Au2In2Sb [P-3m1] | RPA@r2SCAN | formation energy per atom: -0.08 eV per atom
cubic Cr₂FeGa [F4̄3m] | RPA@PBEsol (remark: doubtful: it includes the strain energy of another functional's geometry) | formation energy per atom: 0.00 eV per atom
triclinic Co₄Pd₅PtNi₂ [P1], P1 configuration, 25% heteroatomic pairs | PET-OMat-S (machine-learned potential) | formation energy per atom: 0.03 eV per atom
trigonal Ca₂PdAu₃In₂ [P3m1] | LAK (remark: doubtful: it includes the strain energy of another functional's geometry) | formation energy per atom: -0.62 eV per atom
trigonal Ba₃SrFe₂Se₉ [P3m1] | TM (remark: not the ground state; doubtful: it includes the strain energy of another functional's geometry) | formation energy per atom: -1.05 eV per atom
BaIrRhO6 [P312] | DFT-PBEsol | formation energy per atom: -1.35 eV per atom
hexagonal AlAuB₄ [P6/mmm] | MS2 | formation energy per atom: 0.22 eV per atom
AuBi3O6 [P2/m] | TM | formation energy per atom: -1.07 eV per atom
Pd5Cu3 [P4/mmm] | DFT-PBEsol | formation energy per atom: -0.08 eV per atom
trigonal ScSiTe₃ [P3̄1m] | SCAN+rVV10 | formation energy per atom: -0.74 eV per atom
trigonal Ti₂VSSe₅ [P3m1] | rev-vdW-DF2 | formation energy per atom: -1.04 eV per atom
orthorhombic TaIr₃ [Pmmn] | DFT-PBEsol | formation energy per atom: -0.58 eV per atom
orthorhombic Rh₃CuAl₄ [Pmmm] | MS2 (remark: doubtful: it includes the strain energy of another functional's geometry) | formation energy per atom: -0.86 eV per atom
In2Sc3GaN6 [Pm] | WC | formation energy per atom: -1.17 eV per atom
monoclinic Ca₃RhCu [P2₁/m] | DFT-r2SCAN | formation energy per atom: -0.24 eV per atom
tetragonal lithium aluminum disulfide [I4̄2d] | MS0 | formation energy per atom: -1.48 eV per atom
monoclinic La₃Hg₂Sn₄ [C2/m] | DFT-r2SCAN | formation energy per atom: -0.73 eV per atom
tetragonal LaPtPb₂Si [I4mm] | DFT-HSE06 | formation energy per atom: -0.56 eV per atom
tetragonal FeGeAl [I4mm] | DFT-PBEsol | formation energy per atom: -0.24 eV per atom
monoclinic LiCuGa₂Se₂S₂ [C2] | r2SCAN-L | formation energy per atom: -0.84 eV per atom
Sn2HgZnS4 [R3m] | DFT-HSE06 | formation energy per atom: -0.32 eV per atom
orthorhombic Ba₂Bi₂S₇ [Imma] | DFT-r2SCAN | formation energy per atom: -0.86 eV per atom
Pb4Sn2S3Se3 [Cm] | DFT-PBEsol | formation energy per atom: -0.51 eV per atom
Co2Ni3Pt5Cu6 [P1], P1 order with 62% unlike pairs | SevenNet-0 (machine-learned potential) | formation energy per atom: -0.02 eV per atom